| compound | space group | functional | C_abs/V of a small sphere in water (400–700 nm) [μm²/μm³] | C_abs/V of a small sphere in water (700–1350 nm) [μm²/μm³] |
|---|---|---|---|---|
| Hf5ZnBi3 | P6_3/mcm | DFT (r2SCAN) | 14 | 4.4 |
| Ag2Au6Ga | Immm | DFT (r2SCAN) | 25 | 3.2 |
| Au5As | P4/mmm | DFT (r2SCAN) | 21 | 2.3 |
| La4Ni3Au | Pmm2 | DFT (r2SCAN) | 17 | 6.0 |
| Ta2Nb3Mo3 | Immm | DFT (r2SCAN) | 12 | 4.1 |
| BaAu6Bi2 | Immm | r2SCAN+rVV10 | 15 | 5.4 |
| La3Rh2Cu2Si4 | Immm | DFT (r2SCAN) | 20 | 5.5 |
| YPd4Al8 | I4/mmm | DFT (r2SCAN) | 15 | 5.0 |
| Ca5Ag2Zn | I4/mcm | DFT (r2SCAN) | 52 | 4.4 |
| Ca5Cd3 | P4/mmm | DFT (r2SCAN) | 49 | 4.2 |
| Co2HfIn | P4/mmm | DFT (r2SCAN) | 11 | 4.5 |
| Mg4RuGa5 | I4mm | DFT (r2SCAN) | 9.7 | 2.6 |
| LaAu5Si2 | Immm | DFT (r2SCAN) | 18 | 6.5 |
| Sr2Pd2Cu | C2/c | DFT (r2SCAN) | 24 | 7.9 |
| RhTi3Te6 | R-3 | DFT (r2SCAN) | 16 | 7.1 |
| Sr4Pd3Ag | Pmm2 | DFT (r2SCAN) | 27 | 7.9 |
| SrEuTl2 | P4/mmm | DFT (r2SCAN) | 25 | 6.1 |
| Zr2As | P-62m | DFT (r2SCAN) | 18 | 3.2 |
| Pd7InAs2 | I4/mmm | DFT (r2SCAN) | 20 | 4.2 |
| Ca2Ag2Au15 | R-3m | DFT (r2SCAN) | 30 | 3.6 |
| Ge3AsTe4 | Imm2 | r2SCAN+rVV10 | 6.6 | 1.8 |
| Ca2Ni5C3 | P4/mbm | DFT (r2SCAN) | 25 | 6.7 |
| DyNiAl2 | Cmcm | DFT (r2SCAN) | 18 | 4.8 |
| SrPtAl2 | Cmcm | DFT (r2SCAN) | 28 | 7.0 |